Computed values

Calculations on the iodine interstitial in CoSi in P213 (most stable site, I takes a site of Si and pushes that atom out, I next to 6 Co and 7 Si, one Si atom moved from its own site to a site of Co, host Co displaced off the lattice sites) with r2SCAN yield a d_min(I-Co) of 2.41 angstrom, a d_min(I-Si) of 2.77 angstrom and an off-centre distance of iodine from the closest ideal silicon site (vacated) of 0.08 angstrom.